Calculated properties

NiAl [Pm3̄m], unsupported 1.29-nm-thick nanosheet with (100) faces, made, 9 atomic layers, both faces Al-terminated, with 6.1 N atoms/nm² adsorbed in an ordered layer on the top face / RPBE on rescaled r2SCAN geometries (remark: this method missed its lab check on elements' work functions) / electron work function W, mean of the top and bottom sides: 3.89 eV
Mo [Im-3m], free-standing 0.86 nm diameter [111] nanowire, 10 atoms per repeat / PBEsol on rescaled r2SCAN geometries (remark: this method missed its lab check on elements' work functions) / Φ: 4.14 eV
an adlayer of N(CH3)2 on W(110), 1.14 nm² cell / rev-vdW-DF2 / work function for an areal density of 3.5 adsorbates per nm²: 3.25 eV / Bader net charge per adsorbed species (mean) at 3.5/nm²: -0.58 e / work function for an areal density of 5.3 adsorbates per nm²: 3.02 eV / Bader net charge per adsorbed species (mean) at 5.3/nm²: -0.53 e
initially bare CoSi2(111), ending in a Si-Co-Si trilayer, after adsorbing 24.6 F per nm², 1.10 nm² cell / RPBE//r2SCAN+rVV10 (remark: a rebuilt layer, which a real surface needn't reach) / electron work function: 6.74 eV / work function shift with respect to the unmodified surface: 1.69 eV